First-principles data

Eu$_5$Pd$_2$ [#15] was studied in GGA-PBEsol, where its unit-cell parameter a equals 16.54 Å, its unit-cell edge length b equals 6.595 Å, its length of lattice vector c equals 7.628 Å, its volumetric mass density equals 7.829 g/cc, its mean nearest-neighbor separation equals 2.957 Å and its angle β between the conventional lattice vectors a and c equals 97.31 degrees. The (001) face of FeNi$_2$ [#63] (slab thickness = 7.0 Å) was studied in GGA-PBEsol, where its total magnetic moment per atom equals 1.36 μ_B/atom. Within r2SCAN+rVV10, a neutral Ti vacancy defect in TiTa$_2$Fe$_3$ [#123] (24-atom supercell) (remark: doubtful) is found to have an electronic DOS in a window of about ±0.4 eV centered on the Fermi energy of 0.814 states/eV per atom, a spin polarisation of the electronic states near the Fermi level of 14.93 %, a net spin magnetization integrated over the cell of 13.32 μ_B and a maximum site-projected spin moment of 2.046 μ_B. The (10-10) face of D019 trinickel aluminide (slab thickness = 8.7 Å) was studied in GGA-PBEsol, where its electronic DOS in a window of about ±0.2 eV centered on the Fermi energy equals 1.047 states/eV per atom, its spin polarisation of the electronic states near the Fermi level equals -31.11 % and its maximum site-projected spin moment equals 0.255 μ_B. Ti6PtTe2 [P-62m] was studied in r²SCAN, where its electronic DOS in a window of about ±0.4 eV centered on the Fermi energy equals 0.746 states/eV per atom. Within GLLB-SC, MgZn5SSe5 [Pm] is found to have a calculated energy band gap of 2.60 eV. P substituting for Sb (site 2 of 4) in CdAl4Sb4S [Cm] (1 in 12) was studied in PET-OMat-S (machine-learned potential), where its substitution energy equals -0.71 eV. Within r²SCAN, a Cl-on-F substitution in α-aluminium fluoride (1 out of 24) is found to have a substitution energy of 4.11 eV. Within GGA-PBEsol, ordered SrMg$_{0.25}$Zn$_{0.75}$ [#25] is found to have an electronic DOS in a window of about ±0.4 eV centered on the Fermi energy of 0.917 states/eV per atom. Hf2ZrVN4 [R3m] was studied in optB88-vdW, where its electronic DOS in a window of about ±0.4 eV centered on the Fermi energy equals 0.497 states/eV per atom. The (110) face of Sr$_3$Mg$_2$Al$_4$ [#12] (slab thickness = 8.8 Å) was studied in HISS, where its electronic DOS in a window of about ±0.2 eV centered on the Fermi energy equals 0.439 states/eV per atom. Within HSE, neutral antisite Ni on the I sublattice in LiNi$_2$IO$_6$ [#146] (supercell size: 40 atoms, reference: pure elements) (remark: doubtful: it includes the strain energy of another functional's geometry) is found to have an E$_f$ of 2.19 eV.